Calculated properties

## hexagonal Ir3 Ti1 (#194)
HSE06 results
theoretical band gap: 0.00 eV

## Mo2CuRh (I4/mmm)
HSE06 results
theoretical band gap: 0.00 eV

## cubic Nb1 Rh3 (#221), ε_biax = -1.5% in the (110) plane
HSE12 results
theoretical band gap: 0.00 eV

## In2S2Se (Imm2)
HSE06 results
theoretical band gap: 1.21 eV

## Co3Al2Ge2 (Immm)
HSE06 results
theoretical band gap: 0.00 eV

## monoclinic As1 Bi1 La4 Sb2 (#10)
HISS+SOC results
theoretical band gap: 0.00 eV

## rhombohedral F6 Fe1 V1 (#148), ε_biax = -1% in the (0001) plane
HSE12 results
remark: doubtful
theoretical band gap: 3.52 eV

## orthorhombic Cu1 Ru1 Y1 (#74), ε_biax = -2% in the (001) plane
HSE06 results
theoretical band gap: 0.00 eV

## triclinic Ge1 O8 Si3 (#1)
HSE06 results
theoretical band gap: 6.88 eV

## triclinic Ag1 Cd1 Li1 Se3 Si1 Te1 (#1)
HSE06 results
theoretical band gap: 1.80 eV

## tetragonal Co2 Cr1 S4 (#111)
HSE06 results
remark: doubtful
theoretical band gap: 0.60 eV

## HgPb2I2Cl2 (Cm)
HISS results
theoretical band gap: 2.57 eV